DFT results

orthorhombic Sc3HfH8 (Cmmm, #65), (010) facet by r²SCAN => vacuum work function 2.40 eV
monoclinic Mn3PdP4 (P21/m, #11), (011) facet by r²SCAN => vacuum work function 5.18 eV
L21 Co2TiSn, (111) facet by GGA-PBEsol => vacuum work function 3.29 eV
tetragonal ErCrCoSi2 (P4/nmm, #129), (112) facet by r²SCAN => vacuum work function 4.22 eV